Simulation summary

WSi2 (I4/mmm), randomly distributed substitutional W on Si sites, 12.2 per 100 lattice sites, or 18% of the Si sites, atoms at rest, averaged over directions by r2SCAN + Kubo-Greenwood on PBEsol geometries (remark: not checked against measurements; the true value may be far higher, owing to localization; the host has few or slow carriers, so it may be off severalfold; spin-orbit coupling, which is left out, would probably raise it; a cell changed shape, which a film might not allow) => electrical resistivity in the T → 0 limit 317 μΩ·cm, residual resistivity per unit defect concentration 26 μΩ cm per % of sites
W2N (I4_1/amd), randomly distributed substitutional H on N sites, 3.1 per 100 lattice sites, or 9% of the N sites, atoms at rest, averaged over directions by r2SCAN + Kubo-Greenwood on PBEsol geometries (remark: not checked against measurements) => electrical resistivity in the T → 0 limit 35.8 μΩ·cm, residual resistivity per unit defect concentration 11 μΩ cm per % of sites
amorphous LuSi, melt-quenched, atoms at rest by r2SCAN + Kubo-Greenwood on PBEsol geometries (remark: this method missed its lab check on glasses; a learned potential made the glass) => residual (temperature-independent) part of the resistivity 271 μΩ·cm
Al3Ti (I4/mmm), antisite mixing between the sublattices, D022 structure, long-range order parameter 0.00, where 1 is ordered and 0 random, atoms at rest, averaged over directions by LDA + Kubo-Greenwood on PBEsol geometries (remark: not checked against measurements; a cell changed shape, which a film might not allow) => electrical resistivity in the T → 0 limit 113 μΩ·cm
a-Ir35Al65, melt-quenched, atoms at rest by LDA + Kubo-Greenwood on PBEsol geometries (remark: the same calculation in r2SCAN missed its lab check on glasses; a learned potential made the glass) => residual (temperature-independent) part of the resistivity 223 μΩ·cm
Ta2N (P-3m1), randomly distributed substitutional O on N sites, 12.1 per 100 lattice sites, or 36% of the N sites, atoms at rest, averaged over directions by r2SCAN + Kubo-Greenwood on PBEsol geometries (remark: not checked against measurements; the extrapolation to zero broadening is over 20% unsure; a cell changed shape, which a film might not allow) => electrical resistivity in the T → 0 limit 19.6 μΩ·cm, residual resistivity per unit defect concentration 1.6 μΩ cm per % of sites
TaC (Fm-3m), randomly distributed substitutional Ti on Ta sites, 12.0 per 100 lattice sites, or 24% of the Ta sites, atoms at rest, averaged over directions by r2SCAN + Kubo-Greenwood on PBEsol geometries (remark: not checked against measurements) => electrical resistivity in the T → 0 limit 4.1 μΩ·cm, residual resistivity per unit defect concentration 0.34 μΩ cm per % of sites
a-Ir65N35, melt-quenched, atoms at rest by r2SCAN + Kubo-Greenwood on PBEsol geometries (remark: this method missed its lab check on glasses; some light atoms bonded to each other; partly a metal with trapped N2 molecules; its elements have begun to separate, so it may depend on the cell's size; not fully relaxed; a learned potential made the glass) => residual (temperature-independent) part of the resistivity 164 μΩ·cm